DFT results

rev-vdW-DF2 run on the reaction CH3CCHC(CH3)O* → CH3CCHCCH3* + O* on Co/Si-terminated CoSi(100) (remark: not checked against measurements) finished: reaction energy (each species adsorbed separately) = -0.05 eV